Calculated properties

Cu2CdSnO4 [No. 12] (+0.75% (001) biaxial strain) was studied in PBE+U+D3(BJ), where its energy relative to the unstrained structure equals 0.871 meV/atom and its average in-plane stress (tensile positive) equals 1.348 GPa.
BaCaMn2Bi4 [No. 99] (-2% (100) biaxial strain) was studied in SevenNet-l3i5 (machine-learned potential) (remark: not the ground state), where its energy relative to the unstrained structure equals 3.891 meV/atom and its average in-plane stress (tensile positive) equals -1.075 GPa.
Within EAM (force field), TiMo7 [No. 10] (sheared by +5.4% between the [100] and [010] axes) is found to have an energy relative to the unstrained structure of 15.76 meV/atom and a σ_shear of 5.834 GPa.
LiCu3Al4O8 [No. 5] (-1.5% (010) biaxial strain) was studied in SevenNet-l3i5 (machine-learned potential), where its energy relative to the unstrained structure equals 3.262 meV/atom and its average in-plane stress (tensile positive) equals -2.968 GPa.
ordered AlP0.5Sb0.5 [No. 160] ((10-10) biaxial strain, ε∥ = -1.5%, ε⊥ = 0) was studied in PET-OMAD-S (machine-learned potential), where its energy relative to the unstrained structure equals 5.259 meV/atom and its average in-plane stress (tensile positive) equals -2.374 GPa.
Within PET-OMat-S (machine-learned potential), a sheet of Fe2AsCl (+1.6% uniaxial strain along a shortest lattice vector) is found to have an energy relative to the unstrained structure of 0.026 meV/atom and a σ2D (uniaxial, tensile positive) of 0.044 N/m.
Bi2RuFeO6 [No. 146] (-1.5% (0001) biaxial strain) was studied in SevenNet-l3i5 (machine-learned potential), where its energy relative to the unstrained structure equals 3.482 meV/atom and its average in-plane stress (tensile positive) equals -2.865 GPa.
Within DFT-PBEsol, Sr2HfSnO6 [No. 87] (+3% (001) biaxial strain) is found to have an energy relative to the unstrained structure of 20.22 meV/atom and an average in-plane stress (tensile positive) of 8.021 GPa.
In2GaAlO6 [No. 146] ((0001) biaxial strain, ε∥ = +1.6%, ε⊥ = 0) was studied in DFT-PBE, where its energy relative to the unstrained structure equals 7.527 meV/atom and its average in-plane stress (tensile positive) equals 6.889 GPa.
ordered Ga0.5Al0.5N [No. 31] (-1.5% (100) biaxial strain) was studied in MACE-MPA-0 (machine-learned potential), where its energy relative to the unstrained structure equals 5.542 meV/atom and its average in-plane stress (tensile positive) equals -5.284 GPa.
ordered PbSe0.5Te0.5 [No. 123] (uniaxially strained by +1.5% along [110], zero transverse strain) was studied in PET-OMAD-S (machine-learned potential), where its energy relative to the unstrained structure equals 2.462 meV/atom and its uniaxial stress σ (positive in tension) equals 1.640 GPa.
ordered Si0.5Ge0.4Sn0.1 [No. 160] (-0.8% (0001) biaxial strain) was studied in PET-OMAD-S (machine-learned potential), where its energy relative to the unstrained structure equals 1.329 meV/atom and its average in-plane stress (tensile positive) equals -1.216 GPa.
Within PET-OMat-S (machine-learned potential), BaCd2P2 [No. 164] (-0.8% (0001) biaxial strain) is found to have an energy relative to the unstrained structure of 1.136 meV/atom and an average in-plane stress (tensile positive) of -0.882 GPa.
Within PET-MAD-S 1.6+D3(BJ) (machine-learned potential), GaAl2N3 [No. 156] (-2% (0001) biaxial strain) is found to have an energy relative to the unstrained structure of 12.42 meV/atom and an average in-plane stress (tensile positive) of -9.701 GPa.
Within MACE-MPA-0 (machine-learned potential), TiNb2TaC4 [No. 10] (+1.5% [100] uniaxial strain) is found to have an energy relative to the unstrained structure of 3.580 meV/atom and a uniaxial stress σ (positive in tension) of 6.895 GPa.
TaNbO5 [No. 31] ((001) biaxial strain, ε∥ = +3%, ε⊥ = 0) was studied in DFT-PBEsol, where its energy relative to the unstrained structure equals 26.80 meV/atom and its average in-plane stress (tensile positive) equals 9.627 GPa.
zinc silicon nitride (ZnSiN2) [No. 156] (-0.75% (0001) biaxial strain) was studied in DFT-PBEsol, where its energy relative to the unstrained structure equals 1.575 meV/atom and its average in-plane stress (tensile positive) equals -3.104 GPa.
Ni2AgCuAl2 [No. 38] ((001) biaxial strain, ε∥ = +3.6%, ε⊥ = 0) was studied in PET-MAD-S 1.6 (machine-learned potential), where its energy relative to the unstrained structure equals 31.77 meV/atom and its average in-plane stress (tensile positive) equals 8.593 GPa.
Within TPSS, PtNiSi2 [P21] (+3% biaxial strain in the (001) plane) (remark: doubtful) is found to have an energy relative to the unstrained structure of 11.56 meV/atom.
SiGe [P3m1] (+3% biaxial strain in the (11-20) plane) was studied in DFT (LDA), where its energy relative to the unstrained structure equals 21.17 meV/atom and its average in-plane stress (tensile positive) equals 5.123 GPa.
Within MACE-MPA-0 (machine-learned potential), MnFeB2 [P21/m] (+0.5% biaxial strain in the (001) plane) is found to have an energy relative to the unstrained structure of 0.591 meV/atom and an average in-plane stress (tensile positive) of 2.424 GPa.
Within PET-OMAD-S (machine-learned potential), Ba2BiTaO6 [No. 25] (+1.5% (001) biaxial strain) is found to have an energy relative to the unstrained structure of 1.722 meV/atom and an average in-plane stress (tensile positive) of 0.922 GPa.
InGa2AlSe6 [No. 146] (-1% [0001] uniaxial strain) was studied in PET-MAD-S 1.6 (machine-learned potential), where its energy relative to the unstrained structure equals 0.702 meV/atom and its uniaxial stress σ (positive in tension) equals -0.980 GPa.
Within PET-OMat-S (machine-learned potential), ordered Cd0.5Zn0.5O [No. 156] (+1.5% [0001] uniaxial strain) is found to have an energy relative to the unstrained structure of 1.107 meV/atom and a uniaxial stress σ (positive in tension) of 1.680 GPa.